DFT results

## non-crystalline Si₃N₄ with 4.3 surface NH₂ and 4.3 surface NH per square nanometer, reaction C2H5S2* + H* → ethanedithiol at a full inhibitor layer of 1,2-ethanedithiol (bound by ethanedithiol + NH2* → C2H5S2* + NH3; 3.4 per nm²), 1.16 nm² periodic slab model
transition-state theory on optB88-vdW//r2SCAN+rVV10 results
remark: r2SCAN+rVV10 missed its lab check on layers' densities and losses; a lower path may exist; its edge-sharing tetrahedra may be unusually reactive; one patch of a glass that a learned potential made; the products lie above the transition state; the reference surface relaxed to a lower form; the slab has a lower form; with estimated vibrations
log10 of the forward reaction rate constant in s⁻¹, T = 250 °C: -8.6

## amorphous Al2O3 with 7.2 OH per nm², reaction C4H7O2* + H* → C3H8 + CO2* at a full inhibitor layer of butanoic acid (bound by nPrCOOH + OH* → C4H7O2* + H2O; 4.5 per nm²), 1.11 nm² cell
transition-state theory on ωB97M-V//r2SCAN+rVV10 results
remark: r2SCAN+rVV10 missed its lab check on layers' densities and losses; one patch of a glass that a learned potential made; the slab has a lower form; with estimated vibrations
log10 of the forward reaction rate constant in s⁻¹, T = 250 °C: -13.6

## clean molybdenum (110) surface, reaction C4H10N* → C4H8 + NH2* at a full inhibitor layer of butylamine (bound by BuNH2 → C4H10N* + ½ H2; 5.9 per nm²), 1.54 nm² periodic slab model
transition-state theory on rev-vdW-DF2//r2SCAN+rVV10 results
remark: r2SCAN+rVV10 missed its lab check on layers' densities and losses; a lower path may exist; with estimated vibrations
log10 of the forward reaction rate constant in s⁻¹, T = 250 °C: -0.2

## OH-terminated a-MoO₃ (4.1 OH/nm²) as a model for molybdenum native oxide, reaction C2H5O* → C2H4 + OH* at a full inhibitor layer of ethanol (bound by EtOH + OH* → C2H5O* + H2O; 3.4 per nm²), 1.46 nm² periodic slab model
transition-state theory on optB88-vdW//r2SCAN+rVV10 results
remark: r2SCAN+rVV10 missed its lab check on layers' densities and losses; from a constrained structure, not a true saddle; one patch of a glass that a learned potential made; with estimated vibrations
log10 of the forward reaction rate constant in s⁻¹, T = 250 °C: 0.0

## bare W(110), reaction C4H10N* → C4H9* + HN* at a full inhibitor layer of butylamine (bound by BuNH2 → C4H10N* + ½ H2; 6.1 per nm²), 1.48 nm² cell
transition-state theory on rev-vdW-DF2//r2SCAN+rVV10 results
remark: r2SCAN+rVV10 missed its lab check on layers' densities and losses; with estimated vibrations
log10 of the forward reaction rate constant in s⁻¹, T = 250 °C: 1.0